crystal & experiment & functional & B0 [GPa] \\
\hline
Pd & bulk modulus = 190.9 GPa (fcc) & MACE-MPA-0 (machine-learned potential) & 141 \\